{"compound": "LiCuO", "space_group": "I4/mmm", "system": "holes", "method": "r2SCAN + spin-orbit coupling", "remark": "The undoped crystal's own electrons and holes change the coefficient by 10 μV/K or more up to 10¹⁸ per cm³ at 900 K, and the second set's often at heavier doping and lower temperature too. Those values hang on the gap, and on giving electrons and holes the same relaxation time. r2SCAN usually makes a gap too narrow. HSE06 gives these bands a gap of 2.29 eV", "Seebeck coefficient at 300 K (doping 1e+18 per cm³) [μV/K]": 629, "Seebeck coefficient at 300 K (doping 1e+19 per cm³) [μV/K]": 431, "Seebeck coefficient at 300 K (doping 1e+20 per cm³) [μV/K]": 239, "Seebeck coefficient at 300 K (doping 1e+21 per cm³) [μV/K]": 86}
{"compound": "Fe1 O6 Y3", "space_group": "Cmc2_1", "method": "r2SCAN+U and HSE06", "largest shear thickness coupling k2 [%]": 0.9, "largest clamped film e31f [C/m²]": 0.28, "largest harvesting figure [GPa]": 0.63}
{"compound": "As1 Ca4 O1 P1", "space_group": "I4mm", "method": "r²SCAN", "remark": "without LO-TO splitting", "highest zone-center phonon [cm⁻¹]": 445}
{"compound": "In1 Pd1 Y1", "space_group": "P-62m", "method": "r²SCAN", "superconducting gap [meV]": 0.61, "gap spread [%]": 40, "London penetration depth [nm]": 69, "coherence length [nm]": 70, "Sommerfeld coefficient with phonon enhancement [mJ/(K² mol of formula units)]": 11, "states of both spins at Fermi level [per eV per atom]": 0.91}